Computed values

We ran optB88-vdW//rev-vdW-DF2 on the reaction Al(CH3)2* → Al(CH3)* + CH3* on Al/Ru-terminated RuAl(110) (remark: the same calculation in rev-vdW-DF2 missed its lab check; no saddle, as the path falls straight to the products) and found that its maximum energy along the proposed reaction path, relative to the adsorbed reactant is 0.00 eV.
We ran rev-vdW-DF2 on N atom adsorbed on the Al-terminated NiAl(100) surface and found that its q$_{Bader}$(ads) is -2.29 e, its Δφ on adsorption at 1.0 nm² per adsorbate is -0.09 eV and its highest adsorbate normal-mode frequency (harmonic approximation) is 411 1/cm.
We ran PBEsol on rescaled r2SCAN geometries on an unsupported nanowire of diameter 0.44 nm with its axis along [001], made of Al$_{3}$Hf in I4/mmm (D0₂₂ structure, 8 atoms per repeat, Al$_{6}$Hf$_{2}$, 300 K, current along the wire axis) (remark: not checked against measurements; partly reconstructed from the ideal cut; very sensitive to the Fermi level) and found that its ballistic conductance at -0.2 eV relative to the Fermi level is 2.25 G₀, its ballistic conductance at -0.1 eV relative to the Fermi level is 1.78 G₀, its ballistic conductance at +0.1 eV relative to the Fermi level is 1.03 G₀ and its ballistic conductance at +0.2 eV relative to the Fermi level is 1.34 G₀.
We ran ωB97M-V//r2SCAN+rVV10 on the etch step *Al + *OH + HF(g) + HF(g) → *Al-F + HF(g) + H2O(g) (HF turning OH into H2O, with a second HF as the proton's relay) on hydroxyl-covered alpha-Al$_{2}$O$_{3}$(0001) with 15.3 OH groups per square nanometer in bridging positions (surface area of 1.37 nm² per cell) (remark: not checked against measurements; a surface atom is also pulled from its site) and found that its net reaction energy including product desorption, relative to the separated reactants is 1.83 eV and its energy change from the separated reactants to the products as adsorbed, desorption not included is -0.37 eV.
When a complex of a hafnium substitutional on silicon and a carbon substitutional on silicon (Hf$_\text{Si}$–C$_\text{Si}$) in alpha-quartz SiO$_{2}$ in P3$_{2}$21 (charge +1, spin 1/2, about C1 symmetry, nucleus: Hf with 4 O at 1.89 to 2.04 Å, part of the defect, 2.94 Å from the atom with the most spin) is calculated with PBEsol on HSE06 geometries (remark: the isotropic part lacks core polarization), the ¹⁷⁷Hf isotropic hyperfine parameter a$_{iso}$ is -1.50 MHz and the ¹⁷⁷Hf anisotropic hyperfine parameter b (A∥ = a + 2b) is -0.13 MHz.
We ran PBEsol ΔSCF on r2SCAN geometries on In on Ga's site next to Si on Ga's site in β-Ga2O3 in C2/m (charge +1, on the Ga site with 6 O at 1.94 to 2.07 Å and the Ga site with 4 O at 1.84 to 1.87 Å, atom: Si with 4 O at 1.64 to 1.66 Å, part of the defect) (remark: such values missed their lab check; the frozen core may make Si's shifts 10 to 20% too large) and found that its Si 2p XPS chemical shift vs. Si on the Ga site (q = +1) is -0.01 eV.
When the reaction NH2* → NH* + H* (decomposition of an adsorbed fragment; the group's H moves to a surface C atom that is bonded to its site) at two bonded surface atoms (C-NH2 and bare C) on diamond(110) otherwise covered with H (in-plane supercell area of 1.07 nm²) is calculated with r2SCAN+rVV10 (remark: charges from the smooth valence density), the Bader charge on the reacting C atom in the transition state is -0.10 e, the Bader charge on the reacting N atom in the transition state is -0.88 e and the Bader charge on the reacting H atom in the transition state is 0.18 e.
We ran scalar-relativistic ωB97M-V on the Lu–Re pair (neutral atoms, isolated) (lowest-energy electronic solution found, vs. two non-interacting atoms) (remark: not checked against measurements) and found that its interaction potential at an internuclear distance of 0.9 Å is 437.3 eV and its interaction potential at an internuclear distance of 1 Å is 257.5 eV.
We ran HSE06 ΔSCF on r2SCAN geometries on an O atom (neighbours In at 2.18 Å (which has 6 O), In at 2.19 Å (5 O), In at 2.21 Å (5 O), In at 2.36 Å (5 O); 3.35 Å from the defect) at an O vacancy holding one H (charge +1; as H on metal; the missing O was bonded to 1 In and 2 Zn; nearest metals Zn at 1.8 Å, Zn at 1.9 Å, In at 2.0 Å, In at 3.2 Å and In at 3.7 Å) in amorphous indium-zinc oxide (5:1 In:Zn) (remark: not checked against measurements; a learned potential made the glass; without the cell's charged background, about 0.2 eV higher per unit of positive charge) and found that its O 1s core-level shift (CLS) from the mean O binding energy in the pristine film is 0.33 eV.
We ran PBEsol on HSE06 geometries on an interstitial rhodium atom (Rh$_\text{i}$) in 4H-SiC in P6$_{3}$mc (4H polytype, charge +1, spin 1, about C3v symmetry, nucleus: Si with 4 C at 1.79 to 2.04 Å and 1 Rh at 2.17 Å, 2.17 Å from the atom with the most spin, mean of 3 alike) (remark: the ground state is unsure) and found that its integrated spin magnetization in the atom's Voronoi volume is 0.048 electrons.
We ran HSE06 ΔSCF on r2SCAN geometries on Pd on Ti's site in tetragonal SrTiO3 in I4/mcm (charge 0, atom: Sr with 12 O at 2.66 to 2.87 Å and 1 Pd at 3.36 Å, 3.4 Å from the defect) (remark: such values missed their lab check, which had only other elements) and found that its E$_{B}$(Sr 3d) − E$_{B}$(Sr 3d, perfect crystal) is 0.06 eV.
When the reaction CoCp2* → Co(Cp)* + (Cp)* on Co/Si-terminated CoSi(100) precovered with 1.9 (Cp) per nm² (in-plane cell area 1.56 nm²) is calculated with RPBE//rev-vdW-DF2 (remark: a lower path may have been missed; DFT didn't follow the whole path), the activation energy from the adsorbed reactant is 2.49 eV and the transition-state energy referenced to the vapour-phase reactant is 2.49 eV.
We ran r2SCAN on GaP (F-43m) with Sc on 3.12% of the Ga sites (7.7×10²⁰ cm⁻³) (periodic array of neutral dopants, at the undoped r2SCAN lattice, no spin-orbit coupling) (remark: not checked against measurements) and found that its center of gravity of the scandium d level in the conduction band referenced to the valence band maximum is 2.31 eV, its lower edge of the Sc d level in the conduction band relative to the VBM is 1.84 eV, its upper edge of the Sc d level in the conduction band relative to the VBM is 3.25 eV, its occupancy of the Sc d level in the conduction band is 0.0 % and its Sc site-projected character of the CB-resonant Sc d state is 43 %.
When the B step edge (close-packed, triangular microfacet) on the (111) face of CoSi$_{2}$ (CaF2 structure type, without reconstruction, one-layer-tall step) is calculated with RPBE on rescaled PBEsol geometries (remark: not checked against measurements; not resolved from the numerical error), the inverse-square step repulsion constant A (A/w² contribution to the step energy per length at separation w) is 357 meV Å.
We ran a mean-field microkinetic model on rev-vdW-DF2 (worse than guessing on published processes) on thermal ALD of Cu on Cu(111) from [CuI]3, then chd (doses: 10 Pa for 2 s then 100 Pa for 10 s, with 5 s purges, chd: 1,3-cyclohexadiene) (remark: this model missed its lab check; growth may be false or begin too cold, as the functionals may put it too far downhill; no growth of Cu) and found that its net areal density of Cu atoms added per cycle at 200 °C is 0.00 atoms/nm² and its net areal density of Cu atoms added per cycle at 300 °C is 0.14 atoms/nm².
When an interstitial platinum atom (Pt$_\text{i}$) in Mo$_{2}$C in Pbcn is calculated with r2SCAN (remark: not checked against measurements; a lower, disordered structure isn't counted), the solution energy of Pt relative to bulk Pt is 5.41 eV.